First-principles data

- LiDyS2 (R-3m): r2SCAN electrons per atom (filled shells, Dy 5d) 1.8, electrons per atom (filled shells, S 3p) 4.9, band centre from the valence band top (filled shells, S 3p) -1.79 eV
- TaNiS3 (P21/m): r2SCAN+rVV10 permittivity at 633 nm (ε1) 7.0, permittivity at 633 nm (ε2) 7.8